Simulation summary

La2RhAu3Sn4 in P-4m2 / r²SCAN / states at the Fermi level per eV per atom of its element (La 5d) 0.79 / states at the Fermi level per eV per atom of its element (La 4f) 0.11 / states at the Fermi level per eV per atom of its element (Rh 4d) 0.88 / states at the Fermi level per eV per atom of its element (Au 5d) 0.10 / states at the Fermi level per eV per atom of its element (Sn 5s) 0.066 / states at the Fermi level per eV per atom of its element (Sn 5p) 0.36
Cu2SbSe4 in P-42m, no. 111 / r²SCAN / states at the Fermi level per eV per atom of its element (Cu 3d) 0.89 / states at the Fermi level per eV per atom of its element (Sb 5s) 0.026 / states at the Fermi level per eV per atom of its element (Sb 5p) 0.079 / states at the Fermi level per eV per atom of its element (Se 4p) 0.95
Ba3Zn3Al in C2/m / r²SCAN / states at the Fermi level per eV per atom of its element (Ba 5d) 0.95 / states at the Fermi level per eV per atom of its element (Zn 3d) 0.008 / states at the Fermi level per eV per atom of its element (Al 3p) 0.97
La4B3C4 in P2/m, no. 10 / r²SCAN / states at the Fermi level per eV per atom of its element (La 5d) 0.25 / states at the Fermi level per eV per atom of its element (La 4f) 0.038 / states at the Fermi level per eV per atom of its element (B 2p) 0.12 / states at the Fermi level per eV per atom of its element (C 2p) 0.092
Ba2Pt6GaGe in R-3m, no. 166 / r²SCAN / states at the Fermi level per eV per atom of its element (Ba 5d) 0.30 / states at the Fermi level per eV per atom of its element (Pt 5d) 0.41 / states at the Fermi level per eV per atom of its element (Ga 4s) 0.021 / states at the Fermi level per eV per atom of its element (Ga 4p) 0.30 / states at the Fermi level per eV per atom of its element (Ge 4s) 0.027 / states at the Fermi level per eV per atom of its element (Ge 4p) 0.65
Sc2AuAl2 in P4/mbm, no. 127 / r²SCAN / states at the Fermi level per eV per atom of its element (Sc 3d) 1.10 / states at the Fermi level per eV per atom of its element (Au 5d) 0.090 / states at the Fermi level per eV per atom of its element (Al 3p) 0.23
Ba3Pd9Sn2 in Immm, no. 71 / r²SCAN / states at the Fermi level per eV per atom of its element (Ba 5d) 0.23 / states at the Fermi level per eV per atom of its element (Pd 4d) 0.22 / states at the Fermi level per eV per atom of its element (Sn 5s) 0.098 / states at the Fermi level per eV per atom of its element (Sn 5p) 0.35
Ti2ZnGe3 in Amm2 / r²SCAN / states at the Fermi level per eV per atom of its element (Ti 3d) 1.04 / states at the Fermi level per eV per atom of its element (Zn 3d) 0.019 / states at the Fermi level per eV per atom of its element (Ge 4s) 0.019 / states at the Fermi level per eV per atom of its element (Ge 4p) 0.16